Calculated properties

At the r2SCAN+rVV10 level, a surface As atom (bonded to 3 Ga, and to Ga of the adsorbate; 0.2 Å below the adsorbate-free surface's top heavy atom; one of 2 alike) beside reacted GaEt3 (split into C4H10Ga (on As) and C2H5 (on Ga)) on bare GaAs(110) surface (surface coverage 0.74 nm⁻²) (remark: other products may be lower) shows a shortest bond length As-Ga of 2.41 Å, a longest bond length As-Ga of 2.58 Å and a bond length As-Ga (to the adsorbate) of 2.54 Å.